First-principles data

crystal, symmetry, case, method, remark, result
MgPd6In, P4/mmm, -, AM05, -, DOS within ~0.2 eV of E_F 1.000 states/eV per atom
CsCl-type CaHg, Pm-3m, -, rSCAN, -, DOS within ~0.2 eV of E_F 0.538 states/eV per atom; average Fermi velocity 8.567 10⁵ m/s
velikite (Cu2HgSnS4), -, at p = 6 GPa, r²SCAN, -, strong-absorption edge at α = 10 × 10⁴ cm⁻¹ 1.630 eV; power reflection coefficient at 589 nm 28.00 %; refractive index at 589 nm 2.902; Im(ñ) at 589 nm 0.947; refractive index at 193 nm 2.125; Im(ñ) at 193 nm 1.546
Co8Ge, I4/mmm, -, PBEsol, -, lattice parameter a 7.399 Å; cell length c 3.488 Å; mass per unit volume 9.463 g/cm^3; average nearest-neighbor distance 2.399 Å
Ta2Nb2Cr6CoNi, P2/m, -, MACE-MPA-0 (machine-learned potential), -, polycrystalline shear modulus in the Voigt-Reuss-Hill approximation 80.76 GPa; Hill-averaged Young's modulus 214.2 GPa; Poisson's ratio (Hill) 0.326; polycrystalline longitudinal sound velocity 5.630 km s⁻¹; polycrystalline transverse sound velocity 2.859 km s⁻¹; elastic Debye temperature θ_D 398.8 K
Ca3Ag2In, P4/mmm, -, HSE06, -, lowest Γ-point phonon frequency excluding acoustic modes (imaginary reported as negative) 59.38 cm-1
MoPd2, Cmcm, -, PBEsol, -, DOS within ~0.2 eV of E_F 0.545 states/eV per atom
Fe5B2, Cmmm, -, r²SCAN, -, ΔE_f -0.19 eV per atom
In3P2As, I-4m2, -, PBEsol, -, elastic Debye temperature θ_D 272.3 K
LaSc3O6, Imm2, "+1% biaxial strain in the (010) plane, other dimensions held", r²SCAN, -, m_h* (harmonic average over directions) 1.154 m0; strain energy E_s 2.951 meV atom⁻¹; mean biaxial stress (tension positive) 4.127 GPa
MnFe5In4, P4/mmm, -, LDA, -, theoretical band-gap energy 0.00 eV
Cd3S2Se, R3m, -, PBEsol, -, K_0 58 GPa
Sr2NiO2Cl2, I4/mmm, AFM stacking of FM (001) layers, r²SCAN, doubtful: it includes the strain energy of another functional's geometry, ΔE relative to the ferromagnetic (FM) start 7.13 meV per Ni atom
Cr3Co, Pm-3n, -, r²SCAN, doubtful, ΔE_f 0.28 eV per atom
MnRhPt6, I4/mmm, -, r²SCAN, -, magnetic moment per atom 0.00 μ_B/atom
WCo5, Cmmm, -, PBEsol, -, cell volume per atom 10.9 A^3/atom
C4H12Br4FeP, F-43m, -, HISS, -, theoretical band-gap energy 3.70 eV
MgCd7Te8, I-42m, -, PBEsol, -, ΔE_f -0.43 eV per atom
CuMn2InS4, I-42m, with the lattice vectors of CuMn2InSe4, HSE06, -, magnetic moment per atom 0.00 μ_B/atom
Mo4TaN4, I4/m, -, PET-OMat-S (machine-learned potential), without LO-TO splitting, highest-frequency Γ mode without LO–TO splitting 574 cm-1
NiPt, Pmma, at p = 6 GPa, r²SCAN, -, d_max from Pt to its first coordination shell 2.746 Å; relative change in volume ΔV/V_0 -2.474 %
GeH3Cl, Cmc21, at p = 3 GPa, vdW-DF-C09, -, theoretical minimum vertical band gap 4.667 eV
Fe3CoPt4, P4/mmm, -, PBEsol, -, cell volume per atom 13.3 A^3/atom
Co3CuAl4, P2/m, -, PET-OMat-S (machine-learned potential), -, polycrystalline shear modulus in the Voigt-Reuss-Hill approximation 76.44 GPa; Hill-averaged Young's modulus 195.8 GPa; Poisson's ratio (Hill) 0.281; polycrystalline longitudinal sound velocity 6.513 km s⁻¹; polycrystalline transverse sound velocity 3.595 km s⁻¹; elastic Debye temperature θ_D 517.8 K